Calculated properties

Crystal, Space group, System, Theory, Remark, Result
monoclinic Mn2Zn5, "C2/c, #15", -, HSE06 hybrid DFT, not the ground state, density of electronic states g(E) within roughly 0.4 eV on either side of the Fermi level 0.276 states/eV per atom; spin polarisation of the electronic states near the Fermi level -28.26 %; largest local spin magnetic moment μ_spin 4.168 μ_B
Be3HgMgZnTe6, Cm, -, MACE-MPA-0 (machine-learned potential), -, volume per atom 28.0 A^3/atom
hexagonal Ba4IrCuZn2, "P-6m2, #187", "neutral point defect V_{Ba} (next to 3 Ir and 3 Zn), pure-element reservoirs, 32-atom supercell", optPBE-vdW, doubtful: it includes the strain energy of another functional's geometry, E_form 2.10 eV
VO, P4/nmm, "(001) surface, 8.9 Å film", DFT (PBEsol), -, surface energy σ 0.43 J/m^2
Sr5Si4, C2/m, "(010) surface, 4.8 Å film", DFT (PBEsol), -, surface energy σ 0.73 J/m^2
tetragonal Sc3PdNi2, "P4/mmm, #123", "(110)-oriented surface, 4.5 Å slab", PET-OMat-S (machine-learned potential), -, surface energy σ 1.09 J/m^2
tetragonal Au5Cu4Ge, "P4/mmm, #123", "(110)-oriented surface, 8.8 Å slab", HSE06 hybrid DFT, doubtful, density of electronic states g(E) within roughly 0.2 eV on either side of the Fermi level 0.284 states/eV per atom
orthorhombic MnFe3Ni8, "F222, #22", "neutral point defect V_{Fe} (next to 2 Mn and 10 Ni), supercell size: 36 atoms", r2SCAN meta-GGA, -, density of electronic states g(E) within roughly 0.4 eV on either side of the Fermi level 0.706 states/eV per atom; spin polarisation of the electronic states near the Fermi level -57.30 %; M_tot per cell 50.29 μ_B; largest local spin magnetic moment μ_spin 3.595 μ_B
Ba2SrMg, P4/mmm, "In substituting for Mg, 1 in 8", r2SCAN meta-GGA, -, energy of substitution -1.13 eV
tetragonal Hf2Pt2AlSb, "I-42d, #122", "(110)-oriented surface, 8.8 Å slab", vdW-DF-cx, doubtful: it includes the strain energy of another functional's geometry, surface energy σ 2.15 J/m^2
Mn2AlSi, -, "thin film exposing the (100) face, thickness ≈ 8 Å, indices referred to the ordered cell", DFT (PBEsol), -, magnetization M 1.19 μ_B/atom
cubic PdAl, "P213, #198", "point defect Si_{Al}, 1/16 substitution", HSE06 hybrid DFT, doubtful, energy of substitution 0.51 eV
SnCl2, C2/m, "sheet, 1 layer", DFT-LDA, -, orientationally averaged effective hole mass (harmonic average) 2.522 m0
rhombohedral Hf2TaS3Se3, "R3, #146", "2D form, 1-layer slab", r2SCAN+rVV10, -, density of electronic states g(E) within roughly 0.2 eV on either side of the Fermi level 0.433 states/eV per atom
monoclinic Mg2CdSe3, "Cc, #9", "(010)-oriented surface, 19.0 Å slab", r2SCAN meta-GGA, -, electron affinity χ 3.81 eV
CdPbAsP, Cc, "(010) surface, 12.9 Å film", DFT (PBEsol), -, ionization energy 4.90 eV